optB88-vdW//rev-vdW-DF2 gives SiI₃OCH₃ adsorbed at the Si-terminated ZrSi₂(021) surface, indexed with c < a < b (remark: the same calculation in rev-vdW-DF2 missed its lab check) an adsorption energy (negative if bound) of -0.97 eV and a formation energy (against CH4(g), H2O(g), SiH4(g), HI(g) and H2(g)) of -2.86 eV.